DFT results

[PET-OMat-S (machine-learned potential)] tetragonal SrPd₄In₆(100) surface in I4̄2m, film thickness 10.5 Å: surface energy per unit area = 0.96 J/m²
[PBEsol] tetragonal TaNb₄(001) surface in I4/m, film thickness 8.2 Å: surface energy per unit area = 2.64 J/m²